Formula & Space group & Theory & Remark & Result & measured \\
\hline
PbPdF6 & R-3 & HSE06 hybrid DFT & - & computed least direct gap 3.61 eV; computed band gap with spin-orbit coupling 3.38 eV & - \\
SrBi$_2$Te$_4$ & R$\bar{3}$m, no. 166 & HSE06 hybrid DFT & - & computed least direct gap 0.99 eV & - \\
SrY4GeTe5 & C2/m & HSE06 hybrid DFT & - & computed least direct gap 0.78 eV; density 5.29 g/cm³ & - \\
GeTeS & P2$_1$/c, no. 14 & HSE06 hybrid DFT & - & computed least direct gap 1.77 eV & - \\
LiGeBO$_4$ & I$\bar{4}$, no. 82 & HSE06 hybrid DFT & - & computed least direct gap 7.06 eV; computed band gap with spin-orbit coupling 6.78 eV & - \\
SrGa$_2$Se$_4$ & Cccm, no. 66 & HSE06 hybrid DFT & - & computed least direct gap 2.88 eV & - \\
Ti$_2$GeO$_6$ & Ibam, no. 72 & HSE06 hybrid DFT & - & computed least direct gap 5.67 eV & - \\
Na2ZrSe3 & C2/m & HSE06 hybrid DFT & - & computed least direct gap 2.29 eV; computed band gap with spin-orbit coupling 1.99 eV & - \\
Sm$_2$(CN$_2$)$_3$ & C2/m, no. 12 & HSE06 hybrid DFT & 4f levels left out & computed least direct gap 3.73 eV; computed band gap with spin-orbit coupling 3.59 eV & - \\
Ag$_2$MgGeSe$_4$ & I$\bar{4}$, no. 82 & HSE06 hybrid DFT & - & computed least direct gap 1.56 eV & - \\
Aurivillius-phase SrBi2Ta2O9 & Cmc21 & HSE06 hybrid DFT & - & computed least direct gap 3.78 eV; computed band gap with spin-orbit coupling 3.77 eV & band gap 3.94 eV (photoconductivity) \\
AgHg$_2$AlTe$_4$ & I$\bar{4}$2m, no. 121 & HSE06 hybrid DFT & - & computed least direct gap 0.91 eV & - \\
SrGa$_2$O$_4$ & P6$_3$, no. 173 & HSE06 hybrid DFT & - & computed least direct gap 4.69 eV & - \\
SrAl4O7 & C2/c & HSE06 hybrid DFT & - & computed least direct gap 5.59 eV & SrAl4O7 (C2/c): optical gap 5.11 eV (powder, doped with 15% Dy3+, combustion synthesis, UV absorption) \\
K$_4$(C$_4$H$_4$O$_6$)$_2$·H$_2$O & C2, no. 5 & HSE06 hybrid DFT & - & computed least direct gap 6.37 eV & - \\
MnInAlS$_4$ & R3m, no. 160 & HSE06 hybrid DFT & - & computed least direct gap 1.92 eV; computed band gap with spin-orbit coupling 1.79 eV & - \\